{"formula": "YGeNO2", "sg": "Imma", "xc": "r2SCAN+rVV10", "volume [Å³ per atom]": 10.8}
{"formula": "BaRuPF", "sg": "P4/nmm", "case": "+2% uniaxial strain along [100], other dimensions held", "xc": "PET-MAD-S 1.6 (machine-learned potential)", "strain energy [meV/atom]": 3.431, "tension-positive uniaxial stress [GPa]": 2.808}
{"formula": "InS (indium monosulfide)", "sg": "I4/mmm", "case": "under 0.5 GPa", "xc": "PBEsol", "near-Fermi-level density of states (DOS, window half-width ≈ 0.2 eV) [states/eV per atom]": 0.060}
{"formula": "Au2Cs3I", "sg": "P4/mmm", "xc": "LDA", "bulk modulus B [GPa]": 21}